DFT results

formula & system & theory & remark & IR intensity per cell with the field normal to the surface [km/mol] \\
\hline
SiO$_2$ (amorphous, surface OH: 4.1 nm⁻²) & band of the antisymmetric C-H stretch of CH3 bonded to O (the higher in wavenumber of 2 such; 3 modes per cell) at the reacting site after the step O-H* + O-Hf(OMe)3* → (O)2Hf(OMe)2* + MeOH (earlier: Hf(OMe)4 monomer binds at O-H and loses OMe as MeOH), 1.5 nm² cell & r2SCAN+rVV10 & not checked against measurements; one small patch, and a learned potential made the glass; the product may have lower forms & 18 \\